Calculated properties

Calculations on BaHfSeS<sub>2</sub> [P4/mmm] with r2SCAN+rVV10 shifted to the HSE06 gap yield a n(0) of 2.84, an ε<sub>∞</sub> of 8.09, a 589 nm refractive index of 3.44, an optical anisotropy Δn in the long-wavelength limit of 0.005, a birefringence (λ = 589 nm) of 0.042 and a photon energy hν at the 1 per micron onset of direct absorption of 1.68 eV. With r2SCAN shifted to the HSE06 gap, we obtain for Fr<sub>2</sub>Ga<sub>3</sub> [I4/mmm] a n(0) of 4.30, an ε<sub>∞</sub> of 18.5, a 589 nm refractive index of 3.63, an optical anisotropy Δn in the long-wavelength limit of 0.299, a birefringence (λ = 589 nm) of 0.428 and a photon energy hν at the 1 per micron onset of direct absorption of 0.73 eV. Calculations on Li2PdRhF8 [Cmmm] with r2SCAN shifted to the HSE06 gap yield a n(0) of 1.83, an ε<sub>∞</sub> of 3.35, a 589 nm refractive index of 2.04, an optical anisotropy Δn in the long-wavelength limit of 0.362, a birefringence (λ = 589 nm) of 0.600 and a photon energy hν at the 1 per micron onset of direct absorption of 2.12 eV. With r2SCAN+rVV10 shifted to the HSE06 gap, we obtain for C<sub>6</sub>H<sub>21</sub>BN<sub>3</sub>P [Cc] a n(0) of 1.60, an ε<sub>∞</sub> of 2.55, a 589 nm refractive index of 1.61, an optical anisotropy Δn in the long-wavelength limit of 0.013, a birefringence (λ = 589 nm) of 0.013 and an Abbe value of 57. Calculations on orthorhombic beta-NaVO(PO<sub>4</sub>) with r2SCAN+U shifted to the HSE06 gap yield a n(0) of 1.83, an ε<sub>∞</sub> of 3.35, a 589 nm refractive index of 1.87, an optical anisotropy Δn in the long-wavelength limit of 0.223, a birefringence (λ = 589 nm) of 0.249 and an Abbe value of 28. With r2SCAN+rVV10 shifted to the HSE06 gap, we obtain for C<sub>17</sub>H<sub>21</sub>BrO [P2<sub>1</sub>] a n(0) of 1.71, an ε<sub>∞</sub> of 2.91, a 589 nm refractive index of 1.74, an optical anisotropy Δn in the long-wavelength limit of 0.167, a birefringence (λ = 589 nm) of 0.185 and an Abbe value of 33. With r2SCAN+rVV10 shifted to the HSE06 gap, we obtain for BSeF [P3m1] a n(0) of 2.12, an ε<sub>∞</sub> of 4.49, a 589 nm refractive index of 2.19, an optical anisotropy Δn in the long-wavelength limit of 0.486, a birefringence (λ = 589 nm) of 0.550 and an Abbe value of 23. Calculations on Cs<sub>3</sub>RbOCl<sub>2</sub> [Immm] with r2SCAN+rVV10 shifted to the HSE06 gap yield a n(0) of 1.63, an ε<sub>∞</sub> of 2.65, a 589 nm refractive index of 1.66, an optical anisotropy Δn in the long-wavelength limit of 0.081, a birefringence (λ = 589 nm) of 0.103 and a photon energy hν at the 1 per micron onset of direct absorption of 3.40 eV.